Calculated properties

Calculations on Ba3SnGe2O8 [P-3m1] with r2SCAN meta-GGA yield a bulk modulus K of 75 GPa.